Calculated properties

We ran r²SCAN on orthorhombic SrCaSn2O6 in Pmn2_1 and found that its rms vibrational amplitude of strontium along a single axis at T = 298 K is 0.078 Å, its rms vibrational amplitude of calcium along a single axis at T = 298 K is 0.085 Å, its rms vibrational amplitude of tin along a single axis at T = 298 K is 0.053 Å and its rms vibrational amplitude of oxygen along a single axis at T = 298 K is 0.084 Å.
We ran r²SCAN on cubic Mg3Ta2Al18 in Fd-3m and found that its rms vibrational amplitude of magnesium along a single axis at T = 298 K is 0.119 Å, its rms vibrational amplitude of tantalum along a single axis at T = 298 K is 0.054 Å and its rms vibrational amplitude of aluminum along a single axis at T = 298 K is 0.091 Å.